Simulation summary

1. NaCl-type SSn: hybrid DFT (HSE06) (remark: doubtful: it includes the strain energy of another functional's geometry) E − E(Imm2) 23.35 meV per atom
2. In3Se (R-3m): PBEsol+SOC (remark: doubtful: it includes the strain energy of another functional's geometry) E − E(Imm2) -34.67 meV per atom
3. orthorhombic AgAlY (Pnma): BLYP (remark: doubtful: it includes the strain energy of another functional's geometry) E − E(Imm2) 24.81 meV per atom
4. orthorhombic GaLaZn (Ima2): rev-vdW-DF2 (remark: doubtful: it includes the strain energy of another functional's geometry) E − E(Imm2) 5.30 meV per atom